DFT results

antiperovskite K₃AuO (-1% biaxial strain in the (001) plane) was studied in DFT (PBEsol), where its polycrystalline shear modulus in the Voigt-Reuss-Hill approximation equals 13.14 GPa, its E_Hill equals 33.06 GPa, its total energy per atom referenced to zero strain equals 0.994 meV/atom, its mean in-plane stress (negative in compression) equals -0.552 GPa and its Poisson's ratio (Hill) equals 0.259.
Within DFT (PBEsol), fcc Cu (-2.25% biaxial strain in the (001) plane, other dimensions held) is found to have an in-plane ρ_0 × λ (⊥ c) of 6.321 10⁻¹⁶ Ω m², a (ρλ)_c of 6.254 10⁻¹⁶ Ω m² and a mean in-plane stress (negative in compression) of -9.378 GPa.
Within DFT (PBEsol), ordered Ge₀.₁₂₅Si₀.₈₇₅ (space group R3m) is found to have a Debye temperature from elastic wave velocities of 567.6 K.
Within DFT (r2SCAN), YPd₂Si₂ (space group I4/mmm) is found to have an atomic volume of 17 Å3/atom.